formula  space group  method  E_form [eV atom⁻¹]  measured
Bi3ScO6  Ia-3  r²SCAN  -1.80  -
GaS (gallium(II) sulfide)  R-3m  HSE06+D3  -0.76  GaS (P63/mmc): formation enthalpy -209.3 kJ/mol (298 K)